According to HSE06-D3(BJ)//r2SCAN+rVV10, the reaction Si* + F* + SiI4(g) → SiI* + SiFI3(g) at a top Si atom (originally bonded to 3 O and 1 F) on amorphous SiO$_{2}$ (4.1 F nm⁻²) (simulation cell with a 1.45 nm² cross-section parallel to the surface) (remark: not checked against measurements; one patch of a glass that a learned potential made) has a reaction energy of the ligand's uptake of 0.25 eV.
At the DD-PBE0 level, the N_O defect in amorphous InGaZnO$_{4}$ with a low mass density of 4.75 g cm⁻³ (host O site with Ga/Zn/In/In neighbours originally at 1.88/2.01/2.26/2.45 Å) (remark: a learned potential made the glass; not checked against measurements, and a related check on crystals missed; a single hole may be bound too weakly; one site in one model) shows a transition level below conduction band (+1/0) of 1.06 eV, a transition level below conduction band (0/-1) of 1.61 eV, a transition level above valence band (+1/0) of 3.04 eV and a transition level above valence band (0/-1) of 2.49 eV.
According to optB88-vdW//rev-vdW-DF2, RuF4 adsorbed on Ru(0001) (remark: the same calculation in rev-vdW-DF2 missed its lab check; some starts fell apart, so it may be short-lived) has an adsorption energy (negative if bound) of -4.19 eV and a formation energy (against Ru(s), HF(g) and H2(g)) of -0.47 eV.
According to ωB97M-V//r2SCAN+rVV10, the reaction HfI3* + Cl* + HI(g) → HfI4* + HCl(g) at a top Hf atom (originally bonded to 4 O and 3 Cl) on chlorinated m-HfO$_{2}$(-111) with 9.2 Cl/nm² (simulation cell with a 1.31 nm² cross-section parallel to the surface) (remark: not checked against measurements; includes the strain of a crowded layer; may include a rearrangement of the surface) has a reaction energy of the ligand's uptake of 0.13 eV.